Q: What does MS1 give for K2NaNbSe4 (space group I-42m)?
A: The ΔHf is -1.13 eV per atom.

Q: What does DFT (PBEsol) give for Y3Ga5O4 (space group C2, monoclinic)?
A: The ΔHf is -1.61 eV per atom.

Q: What does HSE06 hybrid DFT give for Cu2HgSnS2Te2 (space group Fmm2, orthorhombic)?
A: The ΔHf is -0.30 eV per atom.

Task: estimate the DFT (PBEsol) result for ReIr3 (space group P63/mmc, hexagonal).
Answer: ΔHf -0.15 eV per atom

Task: estimate the r2SCAN meta-GGA result for Mg2IrSi2 (space group P4/mbm, tetragonal).
Answer: ΔHf -0.50 eV per atom

Task: estimate the r2SCAN+rVV10 result for MgCdGe2P4 (space group I-4).
Answer: ΔHf -0.28 eV per atom

Q: What does r2SCAN meta-GGA give for TiTa2Nb3N6 (space group P3m1, trigonal)?
A: The ΔHf is -1.38 eV per atom.

Task: estimate the DFT-LDA result for TiPdSi2 (space group Pmn21) (remark: doubtful: it includes the strain energy of another functional's geometry).
Answer: ΔHf -0.60 eV per atom

Task: estimate the r2SCAN-L result for CaScCu2Pb2 (space group P-3m1, trigonal).
Answer: ΔHf -0.32 eV per atom

Q: What does r2SCAN meta-GGA give for Y2Pt2Ni (space group Immm, orthorhombic)?
A: The ΔHf is -1.00 eV per atom.

Q: What does vdW-DF2 give for HgHfO3 (space group R-3c, rhombohedral)?
A: The ΔHf is -2.48 eV per atom.

Q: What does HSE06 hybrid DFT give for SiO2 (space group Pnma)?
A: The ΔHf is -2.70 eV per atom.
In the lab, SiO2 (alpha quartz, P3121) shows a formation enthalpy of -3.1471 eV/atom.